First-principles data

| formula | functional | remark | log10 rate constant (cm3 molecule-1 s-1, 100 °C, high-P limit) | log10 rate constant (cm3 molecule-1 s-1, 200 °C, high-P limit) | log10 rate constant (cm3 molecule-1 s-1, 300 °C, high-P limit) | log10 rate constant (cm3 molecule-1 s-1, 400 °C, high-P limit) |
|---|---|---|---|---|---|---|
| AlCl3 + PH3 → Al(PH2)Cl2 + HCl (gas-phase protonolysis) | transition-state theory with Eckart tunneling on CCSD(T)//ωB97X-D3(BJ) | the same calculation in ωB97M-V missed its lab check on rates | -27.1 | -24.1 | -22.1 | -20.7 |